Q: What does vdW-DF-cx give for SrHgSi [P63/mmc] (remark: without LO-TO splitting)?
A: The ω$_{max}$(Γ) is 265 cm⁻¹.

Q: What does PET-MAD-S 1.6 (machine-learned potential) give for tetragonal strontium palladium copper nitride (Sr$_{2}$PdCuN) [P4/mmm]?
A: The min. optical phonon freq. at Γ (imag. as negative) is 56.34 cm⁻¹.

Task: estimate the mBEEF result for Lu2NbPO8 [P-42m] (remark: doubtful).
Answer: hole effective mass (harmonic mean over directions) 2.549 mₑ

Task: estimate the optPBE-vdW result for Ba2ScBiO6 [R-3].
Answer: volume per atom 15 Å³/atom

Q: What does LDA give for tetragonal lithium silver strontium arsenide (Li$_{3}$AgSr$_{4}$As$_{4}$) [I$\bar{4}$2m]?
A: The formation energy is -1.1 eV per atom.

Q: What does HSE give for rhombohedral potassium scandium indium bromide (KScIn$_{2}$Br$_{6}$) [R3] (remark: doubtful)?
A: The CBM effective mass is 2.43 mₑ.

Q: What does HSE06+BSE give for orthorhombic magnesium orthosilicate [Cmc2$_{1}$] (under biaxial strain of +2.4% in the (001) plane, other dimensions fixed)?
A: The 589 nm refractive index with excitonic contributions included is 1.817.
When unstrained Mg2SiO4 (forsterite, Pnma) is measured, the refractive index is 1.66 (at 589 nm).

Q: What does WC give for trigonal strontium tin fluoride (SrSnF$_{6}$) [P312]?
A: The bulk modulus K is 27 GPa.